Q: What does r2SCAN+rVV10 give for the reaction [C6H4N3]* + HfCp(NMe2)3 → NMe2* + [C6H4N3]Hf(C5H5)(NMe2)2 (HfCp(NMe2)3 = (cyclopentadienyl)tris(dimethylamido)hafnium) at a full inhibitor layer of benzotriazole (bound by benzotriazole + OH* → C6H4N3* + H2O; 2.1 per nm²) on a-SiO₂ (4.1 OH/nm²) (cell footprint 1.45 nm²) (remark: not checked against measurements; one patch of a glass that a learned potential made; the separated products may be too high; the slab has a lower form)?
A: The net reaction energy with reactants and products at infinite separation is -0.49 eV.